Computed values

Task: estimate the r2SCAN+rVV10 result for Mo dopant at the coincidence-site-lattice interface between Rh(111) and two stacked graphene sheets (lowest-energy site, 0.81 nm² per solute atom, 13:16 surface-cell supercell match, 13.9° in-plane twist, strain of -1.6% and -1.6% applied to graphene) (remark: an idealized interface, with no sites tried inside the graphene).
Answer: shortest Mo–Rh interatomic distance involving the solute 2.59 Å, atoms-in-molecules (AIM) charge of the Mo solute atom 1.14 e, Hirshfeld magnetic moment of the molybdenum solute 0.00 μ_B and V_Vor(Mo solute) 13.2 Å^3